Calculated properties

When Mn<sub>7</sub>Si<sub>3</sub>O<sub>14</sub> (No. 4) is calculated with HSE, the calculated E<sub>gap</sub> is 2.27 eV.